DFT results

## Al1 In3 O6 (Imm2)
r2SCAN+D3(BJ) results
remark: doubtful: it includes the strain energy of another functional's geometry
alloy formation enthalpy from the P63/mmc parent compounds Al2O3 and In2O3: 166.2 meV atom⁻¹

## Al3 In5 O12 (Imm2)
SevenNet-0 (machine-learned potential) results
remark: doubtful: the cell and its end members may not have kept one structure
alloy formation enthalpy from the P63/mmc parent compounds Al2O3 and In2O3: 132.1 meV atom⁻¹